Task: estimate the DFT-PBE result for a (11-20)-oriented surface of rhombohedral lithium osmate (space group R-3c, no. 167) (7.6 Å film) (remark: doubtful: it includes the strain energy of another functional's geometry).
Answer: surface energy γ 1.24 J/m^2

Task: estimate the WC result for the (11-20) surface of Sn2GeSeTe2 (space group P3m1) (6.4 Å film) (remark: doubtful: it includes the strain energy of another functional's geometry).
Answer: surface energy γ 0.48 J/m^2

Q: What does DFT (LDA) give for a (010)-oriented surface of α-tin monosulfide (10.1 Å film) (remark: doubtful)?
A: The surface energy γ is 0.61 J/m^2.

Q: What does DFT-PBEsol give for a (110)-oriented surface of orthorhombic TaTiC (space group Imma, no. 74) (6.5 Å film)?
A: The surface energy γ is 2.36 J/m^2.

Q: What does MACE-MPA-0 (machine-learned potential) give for a (10-10)-oriented surface of trigonal Cu2AgNi (space group P-3m1, no. 164) (4.6 Å film)?
A: The surface energy γ is 1.03 J/m^2.

Q: What does MACE-MPA-0 (machine-learned potential) give for a (10-10)-oriented surface of trigonal diniobium carbide (space group P-3m1, no. 164) (8.1 Å film)?
A: The surface energy γ is 2.71 J/m^2.

Q: What does DFT (LDA) give for a (11-20)-oriented surface of trigonal TaSiC2 (space group P3m1, no. 156) (9.7 Å film) (remark: doubtful: it includes the strain energy of another functional's geometry)?
A: The surface energy γ is 2.31 J/m^2.

Task: estimate the DFT-PBE result for a (11-20)-oriented surface of rhombohedral Ga2PSb (space group R3m, no. 160) (8.3 Å film).
Answer: surface energy γ 0.42 J/m^2

Task: estimate the MACE-MPA-0 (machine-learned potential) result for the (11-20) surface of ScY2AlO6 (space group P-6m2) (7.1 Å film).
Answer: surface energy γ 0.93 J/m^2

Q: What does PET-OMAD-S (machine-learned potential) give for a (001)-oriented surface of orthorhombic Ta2ZrC3 (space group Immm, no. 71) (9.6 Å film)?
A: The surface energy γ is 4.11 J/m^2.

Measurements on Y2O3 (cubic, Ia-3) find a mean surface energy of 1.66 J/m² (surface enthalpy).
Q: What does WC give for a (0001)-oriented surface of rhombohedral yttrium oxide (space group R-3c, no. 167) (10.0 Å film) (remark: doubtful: it includes the strain energy of another functional's geometry)?
A: The surface energy γ is 1.60 J/m^2.

Q: What does DFT-PBE give for a (001)-oriented surface of B1 zinc oxide (12.8 Å film) (remark: doubtful: it includes the strain energy of another functional's geometry)?
A: The surface energy γ is 0.49 J/m^2.

Q: What does PET-OMat-S (machine-learned potential) give for a (100)-oriented surface of monoclinic RhRu5 (space group C2/m, no. 12) (19.6 Å film)?
A: The surface energy γ is 2.51 J/m^2.

Q: What does PET-OMAD-S (machine-learned potential) give for the (010) surface of Pb5SnSe6 (space group C2/m) (19.3 Å film)?
A: The surface energy γ is 0.42 J/m^2.

Q: What does DFT-r2SCAN give for a (110)-oriented surface of cubic CoMn (space group Pm-3m, no. 221) (7.9 Å film) (remark: doubtful: it includes the strain energy of another functional's geometry)?
A: The surface energy γ is 2.70 J/m^2.

Task: estimate the r²SCAN+SOC result for a (10-10)-oriented surface of trigonal MoTiN2 (space group P-3m1, no. 164) (12.3 Å film) (remark: doubtful: it includes the strain energy of another functional's geometry).
Answer: surface energy γ 1.55 J/m^2